MS-PBEl run on ordered Mg₀.₂₅Hg₀.₂₅Zn₀.₅Te [R3m], point defect In_Zn (site 2 of 2), on 1 of 8 sublattice sites (remark: doubtful) finished: theoretical largest energy gap near the Fermi level = 0.397 eV
r2SCAN+SOC run on Ba2PtZn3Ga4 [P-4m2], neutral Ba interstitial, 30-atom cell, from the pure elements (remark: doubtful: it includes the strain energy of another functional's geometry) finished: defect formation enthalpy ΔH_f = 3.18 eV
hybrid DFT (HSE06) run on MgHfPtPd [F-43m], neutral Pt-on-Hf antisite, 32-atom cell, from the pure elements (remark: doubtful: it includes the strain energy of another functional's geometry) finished: defect formation enthalpy ΔH_f = 1.16 eV
DFT-PBEsol run on HfIrIn [P-62m], (10-10) surface plane, thickness t = 8.8 Å finished: work function = 4.33 eV